Computed values

[r2SCAN+rVV10] Ag3ThI2Br6 (C2/m): unscreened plasma energy of free electrons = 1.26 eV, least unscreened plasma energy over polarisations = 1.12 eV, lowest plasmon = 13.21 eV, sunlight absorbed by an opaque piece = 86 %, daylight through a 10 nm film = 92 %, width of hyperbolic range = 0.10 eV
[DFT-r2SCAN] orthorhombic Zr3SnP (zirconium tin phosphide) (Cmcm): unscreened plasma energy of free electrons = 2.88 eV, least unscreened plasma energy over polarisations = 2.43 eV, lowest plasmon = 17.14 eV, sunlight absorbed by an opaque piece = 48 %, daylight through a 10 nm film = 29 %, width of hyperbolic range = 0.00 eV
[DFT-r2SCAN] tetragonal intermetallic Hf5NbZn4 (P4/mmm): unscreened plasma energy of free electrons = 3.48 eV, least unscreened plasma energy over polarisations = 1.74 eV, lowest plasmon = 16.63 eV, sunlight absorbed by an opaque piece = 44 %, daylight through a 10 nm film = 20 %, width of hyperbolic range = 0.00 eV
[r2SCAN+rVV10] tetragonal NiIn2SnTe (nickel indium tin telluride) (P4/mmm): unscreened plasma energy of free electrons = 2.86 eV, least unscreened plasma energy over polarisations = 2.62 eV, lowest plasmon = 12.26 eV, sunlight absorbed by an opaque piece = 41 %, daylight through a 10 nm film = 12 %, width of hyperbolic range = 0.00 eV
[DFT-r2SCAN] Ag2ZnGa (Fm-3m): unscreened plasma energy of free electrons = 7.93 eV, lowest plasmon = 11.45 eV, plasmonic quality −ε1/ε2 at 633 nm = 0.70, sunlight absorbed by an opaque piece = 24 %, daylight through a 10 nm film = 15 %, mean interband ε2 from 800 to 2500 nm = 24
[DFT-r2SCAN] Ta2V3Co (R-3m): unscreened plasma energy of free electrons = 3.56 eV, lowest plasmon = 20.96 eV, sunlight absorbed by an opaque piece = 39 %, daylight through a 10 nm film = 13 %, width of hyperbolic range = 0.00 eV, mean interband ε2 from 800 to 2500 nm = 43
[DFT-r2SCAN] tetragonal intermetallic NiRh4Pt4 (I4/mmm): unscreened plasma energy of free electrons = 6.17 eV, plasmonic quality −ε1/ε2 at 633 nm = 0.93, sunlight absorbed by an opaque piece = 21 %, daylight through a 10 nm film = 14 %, width of hyperbolic range = 0.00 eV, mean interband ε2 from 800 to 2500 nm = 78
[DFT-r2SCAN] orthorhombic Pd2AuAs (palladium gold arsenide) (Cmcm): unscreened plasma energy of free electrons = 4.18 eV, least unscreened plasma energy over polarisations = 3.68 eV, plasmonic quality −ε1/ε2 at 633 nm = 0.26, sunlight absorbed by an opaque piece = 39 %, daylight through a 10 nm film = 28 %, width of hyperbolic range = 0.00 eV
[r2SCAN+rVV10] orthorhombic intermetallic Au3Sn2Bi3 (Cmcm): unscreened plasma energy of free electrons = 4.72 eV, least unscreened plasma energy over polarisations = 3.52 eV, lowest plasmon = 11.97 eV, plasmonic quality −ε1/ε2 at 633 nm = 0.66, sunlight absorbed by an opaque piece = 26 %, daylight through a 10 nm film = 14 %
[DFT-r2SCAN] tetragonal intermetallic LaMg4Pt2 (P42/mnm): unscreened plasma energy of free electrons = 4.21 eV, least unscreened plasma energy over polarisations = 3.88 eV, lowest plasmon = 11.14 eV, plasmonic quality −ε1/ε2 at 633 nm = 0.45, sunlight absorbed by an opaque piece = 35 %, daylight through a 10 nm film = 28 %
[DFT-r2SCAN] Ti5Os2 (R-3m): unscreened plasma energy of free electrons = 3.47 eV, least unscreened plasma energy over polarisations = 3.03 eV, lowest plasmon = 11.53 eV, sunlight absorbed by an opaque piece = 45 %, daylight through a 10 nm film = 14 %, width of hyperbolic range = 0.00 eV
[DFT-r2SCAN] tetragonal intermetallic Hf4PdAu (P4/mmm): unscreened plasma energy of free electrons = 3.82 eV, least unscreened plasma energy over polarisations = 2.93 eV, lowest plasmon = 13.29 eV, sunlight absorbed by an opaque piece = 43 %, daylight through a 10 nm film = 21 %, width of hyperbolic range = 0.00 eV